Calculated properties

GaSb (F-43m, cubic), tensile axis ∥ [221], all other σ_ij = 0 / DFT (r2SCAN) / min. Ga-Sb distance at max. stress (neighbors defined at zero strain): 2.66 angstrom / length of the longest original Ga–Sb bond at the stress maximum: 3.06 angstrom